Q: What does PBE give for orthorhombic FeCoPt$_{2}$Pd$_{2}$Ni$_{2}$ (space group Pmmm) (periodic 1/1 multilayer)?
A: The average distance from Co to its 12 nearest neighbors is 2.674 Å.